First-principles data

Compound, Symmetry, Case, Functional, Remark, Net spin moment of the cell [μB], Largest spin moment on one atom [μB]
LaBiO2Te, I4mm, "substitutional Pb on the Bi site, 1 in 5", B3PW91, doubtful, 0.000, 0.000